DFT results

| Formula | Space group | Case | Method | Remark | Result |
|---|---|---|---|---|---|
| KCoAu3C6N6 | P312, no. 149 | - | vdW-DF2 | doubtful: the run may have ended in a false, metastable or unconverged electronic or spin state | total magnetic moment per atom 0.06 μB per atom |
| La4NbAs2Te | P2/m | - | HSE12 | doubtful: the run may have ended in a false, metastable or unconverged electronic or spin state | mean density of states in a window of roughly ±0.2 eV centred on EF 0.429 states/eV per atom |
| CuBi2S3F | P2_1/m, no. 11 | - | PET-OMat-S+D3(BJ) (machine-learned potential) | - | cell volume per atom 19.5 A^3/atom |
| C8H8N4O2 | P2_1/c, no. 14 | at 1 GPa | HSE06+D3 | - | calculated bandgap energy 5.59 eV |
| PdAuAg2In6 | P2 | on the lattice of PdAuAg2Sn6 | SCAN+rVV10 | - | mean density of states in a window of roughly ±0.2 eV centred on EF 0.385 states/eV per atom |
| La2Cu2PbSn | P-6m2, no. 187 | - | PBEsol | - | calculated bandgap energy 0.00 eV |
| MgTi3C | Pm-3m, no. 221 | - | HSE06 | - | calculated bandgap energy 0.00 eV |
| VReFe4 | F-43m | +2% biaxial strain in the (001) plane | LDA | - | mean density of states in a window of roughly ±0.2 eV centred on EF 1.349 states/eV per atom; spin polarization around the Fermi energy 25.82 %; highest spin moment of any atom 0.872 μB; MCA energy (positive for easy-axis anisotropy) 0.001 meV/atom; volumetric magnetocrystalline anisotropy Kmc (positive for easy axis, negative for easy plane) 0.018 MJ/m³; orbital moment m_orb of the most strongly magnetic element 0.024 μB |
| Rh5Ni2 | I4/mmm, no. 139 | at 2 GPa | PBEsol | - | lattice parameter a 2.651 Å; cell parameter along the c axis 25.01 Å; ρ 11.94 g/cc; ⟨dNN⟩ 2.554 Å; minimum first-shell coordination distance d_min of Rh 2.537 Å; distance from rhodium to the furthest atom in its first coordination sphere 2.669 Å |
| ordered Sn1.5Si2Ge2.5C | R3m, no. 160 | - | PET-OMAD-S (machine-learned potential) | without LO-TO splitting | maximum zone-center phonon frequency (no LO-TO splitting) 725 cm⁻¹ |
| V4GaC2As | P-6m2, no. 187 | - | PET-OMat-S (machine-learned potential) | - | lowest zone-centre optic mode frequency (negative when imaginary) 111.2 cm⁻¹ |
| PbVO3 | P4/mmm, no. 123 | - | r2SCAN | - | θD^el 493.9 K |
| CoPd3Sn4 | P-3m1, no. 164 | on the lattice of CoCu3Sn4 | r2SCAN | - | ⟨dNN⟩ 2.571 Å; mean distance between the palladium site and the 8 closest atoms 2.664 Å |
| ordered TiFeRhIn0.5Al0.5 | P-4m2, no. 115 | - | r2SCAN | - | lowest zone-centre optic mode frequency (negative when imaginary) 140.6 cm⁻¹ |
| CaYSe2 | R-3m, no. 166 | - | r2SCAN | - | elastic constant C13 46.58 GPa; elastic constant C33 106.3 GPa; elastic constant C44 56.55 GPa; Poisson's ratio (Voigt–Reuss–Hill average) 0.238; vL (polycrystal) 5.062 km/s; polycrystalline shear wave velocity 2.970 km/s |
| Cu2GaMnSe4 | I-42m, no. 121 | - | MS-PBEl | - | total magnetic moment per atom 0.50 μB per atom |
| Pb3Sn2Se2Te3 | C2/m, no. 12 | - | PET-OMat-S (machine-learned potential) | - | cell volume per atom 32.2 A^3/atom |
| Zr2Ta3Cr | R-3m, no. 166 | +1.2% uniaxial strain along [1-100] | WC | - | mean density of states in a window of roughly ±0.2 eV centred on EF 1.515 states/eV per atom |
| DyCu2Si2 | I4/mmm, no. 139 | +1% uniaxial strain along [001] | PBEsol | - | cell volume per atom 15.4 A^3/atom |
| HoFe3Cu2 | P6/mmm | - | PBEsol | - | total magnetic moment per atom 1.59 μB per atom |
| NbVO5 | P4/nmm, no. 129 | - | PET-MAD-S 1.6 (machine-learned potential) | - | bulk modulus B 75 GPa |
| Mo3PtS4Te4 | R3m, no. 160 | - | r2SCAN | - | formation energy from the elements -0.54 eV/atom |
| MgZn2InGaO6 | Pm, no. 6 | +1.5% biaxial strain in the (001) plane | PBEsol | - | cell volume per atom 12.1 A^3/atom |
| ordered SrHf0.5Zr0.5Sb2 | P2/m, no. 10 | - | PET-MAD-S 1.6 (machine-learned potential) | - | Hill shear modulus 31.80 GPa; VRH Young's modulus 79.48 GPa; Poisson's ratio (Voigt–Reuss–Hill average) 0.249; vL (polycrystal) 3.849 km/s; polycrystalline shear wave velocity 2.224 km/s; θD^el 236.3 K |